Q: What does AM05 give for Ti10SiGe in C2/m (remark: doubtful: it includes the strain energy of another functional's geometry)?
A: The energy of mixing from Ti5Si and Ti5Ge in the Cmmm structure is 0.919 meV/atom.